Simulation summary

Crystal	Space group	System	Functional	Density of states within about 0.2 eV of the Fermi level [states/eV per atom]
intermetallic TiAuAl(11-20)	P63/mmc	6.6 Å slab	DFT (r2SCAN)	0.984
Hf2CoAu	P21/m	-	hybrid DFT (HSE06)	0.446